Calculated properties

formula & method & remark & shortest bond from adsorbate Nb to surface Si [Å] & shortest bond from adsorbate Nb to surface Nb [Å] & shortest bond from adsorbate H to surface Nb [Å] & Nb-H bond length within the adsorbate [Å] \\
\hline
NbH adsorbate on NbSi$_{2}$(10-12), Si-terminated & rev-vdW-DF2 & the surface itself rearranges & 2.53 & 2.69 & 1.96 & 2.07 \\